Within r2SCAN+rVV10//rev-vdW-DF2, ZrB12 (Fm-3m) (remark: not checked against measurements) is found to have a Gibbs free energy of formation at 200 °C (harmonic approximation) of -0.245 eV/atom, a Gibbs free energy of formation at 300 °C (harmonic approximation) of -0.246 eV/atom and a Gibbs free energy of formation at 400 °C (harmonic approximation) of -0.248 eV/atom. MoF<sub>3</sub> (molybdenum(III) fluoride) (R-3c, #167) was studied in rev-vdW-DF2 (remark: not checked against measurements; has imaginary modes; open d shells are described poorly without a U), where its harmonic formation free energy at 200 °C relative to solid Mo and gaseous F<sub>2</sub> at 1 bar equals -1.981 eV/atom, its harmonic formation free energy at 300 °C relative to solid Mo and gaseous F<sub>2</sub> at 1 bar equals -1.924 eV/atom and its harmonic formation free energy at 400 °C relative to solid Mo and gaseous F<sub>2</sub> at 1 bar equals -1.867 eV/atom. Within rev-vdW-DF2, A15 trimolybdenum silicide (Pm-3n, #223) (remark: not checked against measurements) is found to have a Gibbs free energy of formation at 200 °C (harmonic approximation) of -0.298 eV/atom, a Gibbs free energy of formation at 300 °C (harmonic approximation) of -0.298 eV/atom and a Gibbs free energy of formation at 400 °C (harmonic approximation) of -0.297 eV/atom. Within optB88-vdW//rev-vdW-DF2, δ′-niobium mononitride (remark: not checked against measurements) is found to have a harmonic formation free energy at 200 °C relative to solid Nb and gaseous N<sub>2</sub> at 1 bar of -1.047 eV/atom, a harmonic formation free energy at 300 °C relative to solid Nb and gaseous N<sub>2</sub> at 1 bar of -0.996 eV/atom and a harmonic formation free energy at 400 °C relative to solid Nb and gaseous N<sub>2</sub> at 1 bar of -0.945 eV/atom.